Q: What does DFT (r2SCAN) give for O12 Sr4 Ti1 Zr3 (P1̄)?
A: The electron density of states mass is 1.8 m_e, the effective density of conduction states at 300 K is 5.9e+19 per cm³, the distance to the next conduction band is 0.25 eV, the hole mass is 3.4 m_e, the hole density of states mass is 6.7 m_e and the effective density of valence states at 300 K is 4.4e+20 per cm³.